compound	space group	case	functional	remark	result
Hf₂PtAl₃	Cmmm, No. 65	constrained to the Ti₂PtAl₃ lattice	TM	-	density of electronic states g(E) within roughly 0.2 eV on either side of the Fermi level 0.500 states/eV per atom
NaAgF₂	P2₁/m, No. 11	+2% [100] uniaxial strain	r2SCAN	-	E_strain 1.021 meV atom⁻¹; tension-positive uniaxial stress 1.204 GPa
In₄GaP₃Sb₂	R3m, No. 160	under an applied pressure of 2 GPa	r2SCAN	without LO-TO splitting	maximum zone-center phonon frequency (no LO-TO splitting) 334 cm⁻¹
KAlC₂O₆	R-3, No. 148	-	PBEsol	-	formation energy from the elements -2.0 eV/atom
Sc₂RuCo₃	R-3m, No. 166	-	HSE06	-	formation energy from the elements -0.4 eV/atom
MgGePN	I2₁2₁2₁, No. 24	-	r2SCAN	-	longitudinal wave speed c_L in a polycrystal 6.640 km s⁻¹; v_t (polycrystal) 3.693 km s⁻¹; Θ_D (elastic) 484.9 K
TaTiSi₂As₂	P4mm, No. 99	-	PBEsol	-	resistivity–mean free path product in the basal plane 15.74 10⁻¹⁶ Ω m²; ρ_0 × λ (∥ c) 51.52 10⁻¹⁶ Ω m²; ν (Hill average) 0.214; longitudinal wave speed c_L in a polycrystal 6.238 km s⁻¹; v_t (polycrystal) 3.763 km s⁻¹; Θ_D (elastic) 496.3 K
HgCd₃Te₄	Pmm2, No. 25	-	r2SCAN	-	average volume per atom 35 Å3/atom